Simulation summary

formula & space group & system & theory & result \\
\hline
HfTaNbIr & F$\bar{4}$3m & - & HSE06 & incompressibility 215 GPa \\
Ge3Si & R3m & +1% biaxial strain in the (0001) plane & HSE12 & calculated energy gap 1.12 eV \\
Zr$_6$Ta$_3$IrRh$_2$ & Cmmm & - & r²SCAN & atomic volume 19.0 Å³/atom \\
ordered Na$_{0.5}$Li$_{0.5}$HgI$_3$ & Cm & - & PET-OMat-S (machine-learned potential) & isotropic shear modulus μ (Hill approximation) 4.37 GPa; Young's modulus (Voigt–Reuss–Hill average) 11.24 GPa; maximum phonon frequency at Γ (simulation cell) 188.6 cm⁻¹; formation energy referenced to the C2/m phases of NaHgI$_3$ and LiHgI$_3$ 2.834 meV atom⁻¹; isotropic Poisson ratio (VRH) 0.287; longitudinal wave velocity of the polycrystalline aggregate 1.726 km s⁻¹ \\